Calculated properties

We ran PET-MAD corrected by r²SCAN+U, by classical dynamics on brownmillerite Ba2In2O5 (element: O, temperature: 1200, vacancies: 2) and found that its log₁₀ of the oxygen self-diffusion coefficient (or its upper limit) from molecular dynamics with a DFT-corrected interatomic potential at 1200 K with 2% of O sites vacant is -6.18 cm²/s, its log σ_ion (or upper bound) for O at T = 1200 K and 2% O-site vacancy concentration is -0.77 log₁₀ of S/cm and its activation energy of oxygen self-diffusion with 2% vacancies on the oxygen sublattice from molecular dynamics with a DFT-corrected interatomic potential is 0.76 eV. We ran PET-MAD corrected by r²SCAN, by classical dynamics on scheelite-type HfGeO4 (element: O, temperature: 1200, vacancies: 2) (remark: an upper limit) and found that its log₁₀ of the oxygen self-diffusion coefficient (or its upper limit) from molecular dynamics with a DFT-corrected interatomic potential at 1200 K with 2% of O sites vacant is -8.17 cm²/s and its log σ_ion (or upper bound) for O at T = 1200 K and 2% O-site vacancy concentration is -2.23 log₁₀ of S/cm. When BaMgO2 [P3121] (element: O, temperature: 1200, vacancies: 2) is calculated with PET-MAD corrected by r²SCAN+U, by classical dynamics (remark: an upper limit), the log₁₀ of the oxygen self-diffusion coefficient (or its upper limit) from molecular dynamics with a DFT-corrected interatomic potential at 1200 K with 2% of O sites vacant is -8.13 cm²/s and the log σ_ion (or upper bound) for O at T = 1200 K and 2% O-site vacancy concentration is -2.71 log₁₀ of S/cm. When orthorhombic LaBO3 (element: O, temperature: 1200, vacancies: 2) is calculated with PET-MAD corrected by r²SCAN, by classical dynamics (remark: perhaps an upper limit), the log₁₀ of the oxygen self-diffusion coefficient (or its upper limit) from molecular dynamics with a DFT-corrected interatomic potential at 1200 K with 2% of O sites vacant is -7.58 cm²/s. We ran PET-MAD corrected by r²SCAN+U, by classical dynamics on calcite-type SrCO3 [R-3c] (element: O, temperature: 1200, vacancies: 2) and found that its log₁₀ of the oxygen self-diffusion coefficient (or its upper limit) from molecular dynamics with a DFT-corrected interatomic potential at 1200 K with 2% of O sites vacant is -6.41 cm²/s and its activation energy of oxygen self-diffusion with 2% vacancies on the oxygen sublattice from molecular dynamics with a DFT-corrected interatomic potential is 0.19 eV. When La2Zn2O5 [Pnma] (element: O, temperature: 1200, vacancies: 2) is calculated with PET-MAD corrected by r²SCAN+U, by classical dynamics, the log₁₀ of the oxygen self-diffusion coefficient (or its upper limit) from molecular dynamics with a DFT-corrected interatomic potential at 1200 K with 2% of O sites vacant is -6.42 cm²/s and the log σ_ion (or upper bound) for O at T = 1200 K and 2% O-site vacancy concentration is -0.41 log₁₀ of S/cm. When Mg2ThO4 [P4/nmm] (element: O, temperature: 1200, vacancies: 2) is calculated with PET-MAD corrected by r²SCAN+U, by classical dynamics, the log₁₀ of the oxygen self-diffusion coefficient (or its upper limit) from molecular dynamics with a DFT-corrected interatomic potential at 1200 K with 2% of O sites vacant is -7.34 cm²/s, the log σ_ion (or upper bound) for O at T = 1200 K and 2% O-site vacancy concentration is -1.55 log₁₀ of S/cm and the activation energy of oxygen self-diffusion with 2% vacancies on the oxygen sublattice from molecular dynamics with a DFT-corrected interatomic potential is 0.86 eV. We ran PET-MAD corrected by r²SCAN+U, by classical dynamics on La2MgSiO6 [R-3] (element: O, temperature: 1200, vacancies: 2) and found that its log₁₀ of the oxygen self-diffusion coefficient (or its upper limit) from molecular dynamics with a DFT-corrected interatomic potential at 1200 K with 2% of O sites vacant is -7.14 cm²/s, its log σ_ion (or upper bound) for O at T = 1200 K and 2% O-site vacancy concentration is -1.66 log₁₀ of S/cm and its activation energy of oxygen self-diffusion with 2% vacancies on the oxygen sublattice from molecular dynamics with a DFT-corrected interatomic potential is 0.73 eV.